First-principles data

- monoclinic AsSe2 (C2), 2D sheet, 1 ML: rVV10 hole mass (harmonic mean over directions) 0.370 m_e
- monoclinic Mo8W2Nb(1 0 0) (C2/m), d_slab = 11.2 Å: WC (remark: doubtful: it includes the strain energy of another functional's geometry) surface energy 3.9 J/m2
- hexagonal Ir3HfB4 (P63/m), neutral antisite Ir on the Hf sublattice (Ir_Hf), 32 atoms per supercell: rev-vdW-DF2 density of states within about 0.4 eV of the Fermi level 0.263 states/eV per atom
- Pd5AgAu2 (Cmmm): PET-MAD-S 1.6 (machine-learned potential) bulk modulus 145 GPa
- triclinic Ga3LaMg9 (P-1), Pb atom occupying a Mg lattice site (Pb_Mg) (12-fold site), 1-in-18 replacement: LDA density of states within about 0.4 eV of the Fermi level 0.389 states/eV per atom
- chalcopyrite BeGeAs2(1 1 0), d_slab = 7.6 Å: HSE06 ionization energy 5.5 eV
- tetragonal Pt2LaB2C (I4/mmm), Ge atom occupying a C lattice site (Ge_C), 1-in-5 replacement: r²SCAN+SOC density of states within about 0.4 eV of the Fermi level 0.353 states/eV per atom
- orthorhombic Ti2Zr2HfN5(0 1 0) (Immm), d_slab = 8.9 Å: r2SCAN calculated band gap 0.0 eV